rev-vdW-DF2 run on ordered W₀.₇₅Mo₀.₂₅Se₂ [Pmm2], neutral Se vacancy defect (Vac(Se)) (site 2 of 4), cell size N_atoms = 24 finished: mean outward shift of the defect site's first shell of neighbours = -0.081 Å, largest shift of a host atom = 0.100 Å
PBE+D3(BJ) run on Al2PCl [Pmn21], sheet, 2 layers finished: electron affinity = 5.41 eV